Simulation summary

YAg2NaF6 (C2/m) / r2SCAN meta-GGA / atomic volume 14.9 Å^3/atom
Ca2Co2GaC (Immm) / r2SCAN meta-GGA / atomic volume 17.8 Å^3/atom
ordered K0.5Li1.5ThSe3 (C2/m) / r²SCAN+rVV10 / atomic volume 26.2 Å^3/atom
TlNiPdF5 (Imma) / r²SCAN+U / atomic volume 15.0 Å^3/atom
Cu2Y2O2TeS (P4mm) / r2SCAN meta-GGA / atomic volume 16.9 Å^3/atom
LiAg2PdCl6 (P1) / r2SCAN meta-GGA / atomic volume 22.9 Å^3/atom
Pt4Ag (R-3m) / r2SCAN meta-GGA / atomic volume 15.6 Å^3/atom
K3NaCe2O6 (C2/m) / r2SCAN meta-GGA / atomic volume 16.7 Å^3/atom